Calculated properties

We ran HSE06 on a sheet of HfSeTe and found that its calculated bandgap energy is 0.83 eV.

When In3Ga2 [C2/m] is calculated with PBE, the mass density is 6.732 g/cm3, the ⟨dNN⟩ is 3.104 Å, the cell length a is 16.44 Å, the unit cell dimension b is 4.317 Å, the c is 3.391 Å and the lattice parameter β (conventional cell) is 97.33 deg.

We ran r2SCAN on Nb3O8V [Cmmm] (-2% uniaxial strain along [010]) (remark: not the ground state; doubtful: the result may have an error that comes from the set-up or the analysis) and found that its maximum local spin moment is 1.732 μ_B.

When corundum-type Ti2O3 [R-3c] (on the lattice of Fe2O3) is calculated with r2SCAN, the ⟨dNN⟩ is 1.990 Å and the ⟨d⟩ from the Ti site to its 3 NNs is 1.990 Å.